DFT results

When vacancy-mediated Ag diffusion in NiAl (nickel monoaluminide) (Pm-3m, cubic) (substituting for Al, as a complex with a vacant Al site) is calculated with PBEsol on r2SCAN geometries (remark: not checked against measurements), the impurity–vacancy binding energy (positive if attractive) is 0.24 eV.
When the reaction Ta(NH3)Cp(CO)* → TaCp(CO)* + NH3* on N-terminated ε-TaN(10-11) is calculated with r2SCAN+rVV10//rev-vdW-DF2 (remark: this method puts whole depositions too far uphill), the ΔrE for separately adsorbed species is -0.94 eV.
When Si-terminated tetragonal WSi2(112) with one W atom 1.2 Å below the surface replaced by Ga (off-site relaxation of Ga) is calculated with RPBE on rescaled rev-vdW-DF2 geometries (remark: the same calculation in rev-vdW-DF2 missed its lab check on pure metals), the formation energy of substitutional Ga at the W site relative to GaH3(g) − 3/2 H2(g) and W(s) is 1.01 eV and the E_segr from a like site at 5.1 Å depth to this site (negative if exothermic) is -0.97 eV.
We ran HSE06 on r2SCAN geometries on an O atom (bonded to 1 In and 2 Ga; 2.85 Å from the defect) at interstitial H (charge -1; as a hydroxyl; nearest metals Ga at 2.5 Å, Ga at 2.6 Å, Zn at 2.6 Å, Ga at 2.8 Å and Zn at 2.9 Å) in amorphous InGaZnO4 (cooled at 270 K/ps) (remark: such values missed their lab check; a learned potential made the glass; it may ionize in a larger cell; metals trap two of the electrons, and in HSE06 such forms are almost never as stable as charge +1) and found that its nuclear quadrupole coupling constant C_Q of ¹⁷O is 4.79 MHz.
We ran PBEsol on HSE06 geometries on interstitial O in rutile tin dioxide (charge +1, spin 1/2, about C1 symmetry, nucleus: O with 1 O at 1.31 Å and 2 Sn at 2.09 to 2.34 Å, part of the defect and with the most spin, mean of 2 alike) (remark: the sign means little, as η is near 1) and found that its ¹⁷O NQCC is -13.2 MHz.
We ran ωB97M-V//ωB97X-D3(BJ) on gaseous MoOBr (name: bromooxomolybdenum) and found that its GS spin multiplicity is 4.
We ran HSE06 on substitutional Cl at the O site in a-InGaZnO with In:Ga:Zn = 1:3:2 (O site with Ga–O = 1.82 Å and Zn–O = 1.99, 2.00, 2.02 Å before defect formation) (remark: a learned potential made the glass; not checked against measurements; one site in one model) and found that its ΔE_rxn of O vacancy filling (½Cl2 reference, charge 0 → +1, EF = EC, negative when favored) is -1.09 eV and its ΔE_rxn of O vacancy filling (½Cl2 reference, charge +2 → +1, EF = EC, negative when favored) is -1.47 eV.
When the reaction Al* + 3 F* + Hacac(g) → Al vacancy + AlF2(acac)(g) + HF(g) at a top Al atom (originally bonded to 5 F) on α-AlF3(11-20) (1.39 nm² cell) is calculated with RPBE//r2SCAN+rVV10 (remark: r2SCAN+rVV10 missed its lab check on which materials etch), the overall reaction energy, normalised to the number of atoms removed is 1.35 eV.
When rutile TiO2 ((110) film strained 25% of the way to the lattice of MoO2, space group Imma, the ideal rutile cell's axes a ≤ b) is calculated with PBEsol on r2SCAN+rVV10 geometries (remark: not checked against measurements), the average Born effective charge of Ti along the a axis is 6.05 e, the average Born effective charge of Ti along the b axis is 6.05 e, the average Born effective charge of Ti along the c axis is 7.62 e, the average Born effective charge of O along the a axis is -3.02 e, the average Born effective charge of O along the b axis is -3.02 e and the average Born effective charge of O along the c axis is -3.81 e.
We ran HSE06 ΔSCF on r2SCAN+rVV10 geometries on a Hf atom (in C6H18HfN3; bonded to 3 N, and to 2 O of the surface) of the adsorbed product of the step O-H* + Hf(NMe2)4 → O-Hf(NMe2)3* + HNMe2 on amorphous HfO2 with 6.7 OH groups/nm² (adsorbate coverage of 0.84 per nm²) (remark: its lab check passed, but had no case like this; one small patch, and a learned potential made the glass; its calibration, in a metal, may not carry over; the product may have lower forms; less sure for a transition metal in a compound) and found that its BE(Hf 4f7/2) relative to E_vac of the surface prior to adsorption (single-line experimental calibration) is 19.98 eV.
We ran ωB97M-V//ωB97X-D3(BJ) on the protolytic elimination of HCl from SiCl4 + H2O2 to form SiCl3OOH in the gas phase and found that its reaction enthalpy ΔHr (298 K) is -6.5 kJ mol⁻¹, its reaction free energy ΔG at 100 °C and 1 bar is -7.9 kJ mol⁻¹, its reaction free energy ΔG at 200 °C and 1 bar is -8.4 kJ mol⁻¹, its reaction free energy ΔG at 300 °C and 1 bar is -8.9 kJ mol⁻¹ and its reaction free energy ΔG at 400 °C and 1 bar is -9.6 kJ mol⁻¹.
We ran LC-ωPBE-D3(BJ)/SMD//B3LYP-D4 with no outer waters and a literature proton hydration energy on the aqueous-phase conversion of [WO2Cl2(OH)(H2O)]⁻ to [WO2Cl2(OH)2]²⁻ with release of H⁺ (remark: the same calculation in ωB97M-V/SMD missed its lab check; the method's mean absolute error on like measurements is 4.1 log units) and found that its −log₁₀ Ka (T = 25 °C) is 6.1.
When F⁻ attack on a B(OH)2-NHSiH3 cluster representing SiBN with B–N bond rupture in aqueous medium (3 added explicit waters, c(etchant) = 1 mol/L, associative path instead of the lowest path located) is calculated with ωB97M-V/SMD//B3LYP-D4 (remark: this method missed its lab check), the Gibbs energy of activation at 25 °C taken as the largest increase from the reactants or any preceding minimum is 80.1 kJ mol⁻¹.
We ran transition-state theory with Eckart tunneling on PW6B95-D3(BJ)//ωB97X-D3(BJ) on the gas-phase protolysis WOCl4 + (CH3)3CNH2 → WO((CH3)3CNH)Cl3 + HCl (remark: the same calculation in ωB97M-V missed its lab check on rates) and found that its log₁₀[k∞(100 °C)/(cm³ molec⁻¹ s⁻¹)] is -19.2, its log₁₀[k∞(200 °C)/(cm³ molec⁻¹ s⁻¹)] is -18.4, its log₁₀[k∞(300 °C)/(cm³ molec⁻¹ s⁻¹)] is -17.9 and its log₁₀[k∞(400 °C)/(cm³ molec⁻¹ s⁻¹)] is -17.4.
When the etch step (*Si)GeCl3 + H(g) → *Si• + GeHCl3(g) (H• breaking the last Ge-Si back bond, from the Ge side) on Si(111) with one H bonded to every outermost Si atom (surface area of 1.15 nm² per cell) is calculated with r2SCAN+rVV10 (remark: not checked against measurements), the adsorption energy E_ads prior to reaction, with negative values for exothermic adsorption is -0.05 eV and the reaction energy from the separated reactants to the separated products is -0.55 eV.
We ran HSE06 on a missing C atom paired with a missing C atom in 4H-silicon carbide (4H polytype, charge +1, spin 1/2, on the hexagonal site of C and the quasi-cubic site of C, about Cs symmetry, nucleus: C with 4 Si at 1.88 to 1.89 Å, 4.69 Å from the atom with the most spin, mean of 2 alike) and found that its A(¹³C) principal value (smallest in magnitude) is 5.22 MHz, its principal ¹³C hyperfine coupling constant of intermediate magnitude is 5.28 MHz, its A(¹³C) principal value (largest in magnitude) is 8.71 MHz and its core contribution to A_iso(¹³C) is -1.10 MHz.
When F at an interstitial site in amorphous In-Ga-Zn oxide (In:Ga:Zn = 2:1:2 at. ratio) (total charge -1, fluoride configuration, F bonded 2.13 Å from one In and 2.32 Å from another) is calculated with r2SCAN (remark: a learned potential made the glass), the highest harmonic frequency from a partial Hessian of the defect atoms only is 404 cm⁻¹ and the net Bader charge of that fluorine atom is -0.82 e.
We ran HSE06-D3(BJ)//r2SCAN+rVV10 with a ωB97M-V cluster correction on the reaction Cl* + H* → HCl(g) (recombinative desorption) at the two atoms of one dimer (Si-Cl and Si-H) on otherwise H-terminated Si0.25Ge0.75(001)-(2×1), coherently strained to Si (−3.0% strain) (A = 2.36 nm² per surface cell) (remark: r2SCAN+rVV10 missed its lab check on barriers; no saddle was found; one random arrangement of the alloy) and found that its forward activation energy is 3.09 eV.
When the removal of one surface atom as AlF3(g) on initially bare AlN(10-10), after adsorbing 6.5 F per nm² (0.93 nm² cell) is calculated with RPBE//r2SCAN+rVV10 (remark: not checked against measurements; a rebuilt layer, which a real surface needn't reach; an upper bound), the lowest removal energy found among the sites, with any ligands supplied by the surface is 5.91 eV.
When the gas-phase oxidative addition Pt(acac)2 + H2O → PtH(acac)2(OH) (acac: acetylacetonate) is calculated with ωB97X-D3(BJ), the entropy of activation at 298 K and 1 bar (singlet pathway, from separated reactants) is -132.4 J/(mol K) and the ZPE contribution to ΔH‡ relative to the separated reactants on the singlet surface is -3.2 kJ mol⁻¹.
We ran harmonic transition-state theory on RPBE//rev-vdW-DF2 on the reaction Si(CH3)2(N(C(CH3)(NCH3))(CH3))* → Me-amd* + Si(CH3)2* on Cu(111) (Me-amd: N,N'-dimethylacetamidinate) and found that its base-10 logarithm of the forward reaction rate constant in s⁻¹ at 200 °C is 6.6, its base-10 logarithm of the forward reaction rate constant in s⁻¹ at 300 °C is 7.7, its base-10 logarithm of the forward reaction rate constant in s⁻¹ at 400 °C is 8.5 and its log10 of the backward rate constant in site⁻¹ s⁻¹ at 300 °C and unit coverages is 7.7.
We ran scalar-relativistic PBE0 on a neutral Mg atom interacting with a neutral V atom in vacuum (lowest state found, referenced to the free atoms) (remark: not checked against measurements) and found that its pair interaction energy at an interatomic distance of 0.15 Å is 9672.4 eV, its pair interaction energy at an interatomic distance of 0.2 Å is 5523.2 eV, its pair interaction energy at an interatomic distance of 0.25 Å is 3470.3 eV, its pair interaction energy at an interatomic distance of 0.3 Å is 2358.7 eV, its pair interaction energy at an interatomic distance of 0.35 Å is 1656.1 eV and its pair interaction energy at an interatomic distance of 0.4 Å is 1153.3 eV.
When the bimolecular gas-phase abstraction step SiH3 + ZnCl2 → SiH3Cl + ZnCl is calculated with ωB97M-V//ωB97X-D3(BJ), the reaction enthalpy ΔHr (298 K) is -33.6 kJ mol⁻¹, the reaction free energy ΔG at 100 °C and 1 bar is -35.2 kJ mol⁻¹, the reaction free energy ΔG at 200 °C and 1 bar is -35.8 kJ mol⁻¹, the reaction free energy ΔG at 300 °C and 1 bar is -36.3 kJ mol⁻¹ and the reaction free energy ΔG at 400 °C and 1 bar is -36.8 kJ mol⁻¹.
We ran CCSD(T)//ωB97X-D3(BJ) on the gas-phase dissociation SiH3(NC4H8) → SiH2(NC4H8) + H (ligand: pyrrolidino) (remark: not checked against measurements) and found that its BDE at 0 K is 3.79 eV.
We ran ωB97M-V//ωB97X-D3(BJ) on gaseous MoFCl4 (name: tetrachlorofluoromolybdenum) and found that its Mo 4d AO contribution to the excess-electron MO (optimized anion) is 65 %, its Cl 3p AO contribution to the excess-electron MO (optimized anion) is 24 %, its F 2p AO contribution to the excess-electron MO (optimized anion) is 7 %, its proportion of the additional electron's orbital in the relaxed negative ion not described by the free atoms' occupied shells is 4 % and its r_rms of the extra electron's orbital in the relaxed anion is 1.6 Å.
When gallium- and tantalum-doped TiO2 anatase (1 Ga and 1 Ta in place of titanium in 8 formula units) (lowest-energy configuration found, relaxed to zero stress, space group P-42m) is calculated with r2SCAN+rVV10 (remark: not checked against measurements), the maximum O displacement from the ideal position is 0.05 Å.
We ran optB88-vdW//rev-vdW-DF2 on NH3* → NH2* + H* on Mo(110) already carrying 2.7 × 10¹⁴ CH2CHCH2/cm² (in-plane cell area 1.12 nm²) (remark: the same calculation in rev-vdW-DF2 missed its lab check on clean surfaces' barriers; the barrier may be too high, as the path starts above the reactants' lowest state) and found that its transition-state energy relative to the adsorbed reactant is 0.87 eV, its ETS − E(separately adsorbed products) is 1.82 eV and its ΔETS relative to the clean surface (gas-phase reference for both) is 0.30 eV.
When a substitutional N impurity at the O site paired with a substitutional C impurity at the O site in bixbyite indium oxide (Ia-3, cubic) (defect charge of +3) is calculated with r2SCAN, the Bader charge on a single In atom at 3.4 Å from the defect centre is 1.90 e, the Bader charge on a single O atom at 3.5 Å from the defect centre is -1.27 e, the Bader charge on a single In atom at 3.6 Å from the defect centre is 1.84 e, the Bader charge on a single O atom at 3.8 Å from the defect centre is -1.27 e, the partial charge q from Bader analysis of one In atom 4.0 Å away from the defect center, the lower in signed value of 2 types there is 1.66 e and the In QTAIM charge (single atom, 4.0 Å from the defect centre, higher-valued of 2 site types there) is 1.92 e.
When an O atom (bonded to 3 Ga; 3.79 Å from the defect) (the 2nd highest in coupling of 3 such) at interstitial H (charge -1; as a hydroxyl; nearest metals Ga at 2.4 Å, In at 2.4 Å, Ga at 2.6 Å, Ga at 2.7 Å and Ga at 3.3 Å) in amorphous oxide with a metal composition of In:Ga:Zn = 1:4:1 is calculated with r2SCAN (remark: such values missed their lab check; a learned potential made the glass; metals trap two of the electrons, and in HSE06 such forms are almost never as stable as charge +1; includes a lasting rearrangement of the glass), the nuclear quadrupole coupling constant C_Q of ¹⁷O is 5.12 MHz and the EFG tensor asymmetry is 0.28.
When a pseudomorphic Cu overlayer on W(100) is calculated with r2SCAN+rVV10 (remark: this method missed its lab check on wetting; the slab's magnetism may be an artefact), the per-atom energy of deposited monolayer 1 relative to the unstrained bulk metal (negative if the film wets the substrate) is -0.52 eV, the layer 2 addition energy per atom, relative to the equilibrium bulk metal is -0.26 eV, the layer 3 addition energy per atom, relative to the equilibrium bulk metal is 0.26 eV, the change in surface energy on adding the first monolayer, relative to the bulk metal is -0.83 J/m2, the adsorption energy per atom of the first monolayer, free-atom reference (positive = exothermic) is 4.65 eV and the energy per atom to bury the first monolayer beneath the top substrate layer is 1.61 eV.
We ran r2SCAN on LaPt intermetallic (Cmcm, orthorhombic) (remark: not checked against measurements) and found that its total Fermi surface area, summed over both spins is 27.6 Å⁻², its ⟨vF⟩ is 6.40 ×10⁵ m/s and its electronic density of states at the Fermi energy, N(EF) is 0.732 states/(eV atom).
When tricarbonyl(trimethylenemethane)ruthenium adsorbed on a full inhibitor layer of acetic acid (bound by AcOH + NH2* → C2H3O2* + NH3; 4.3 per nm²), less one molecule per cell, on amorphous Si3N4 with 4.3 NH2 and 4.3 NH per nm² (1.16 nm² cell, gas at 10 Pa) is calculated with transition-state theory on optB88-vdW//r2SCAN+rVV10 (remark: not checked against measurements; one patch of a glass that a learned potential made; the slab has a lower form; with estimated vibrations), the log10(equilibrium coverage) of the molecularly adsorbed species at 250 °C, as a fraction of sites and with reactions neglected is -6.4.